DFT results

the (100) Ba6Mg2In surface [Fmmm, #69] (6.1 Å film) was studied in r²SCAN, where its surface formation energy equals 0.37 J/m2.
the (110) CaInClBr2 surface [Cmcm, #63] (12.2 Å film) was studied in r2SCAN+SOC (remark: doubtful: it includes the strain energy of another functional's geometry), where its surface formation energy equals 0.27 J/m2.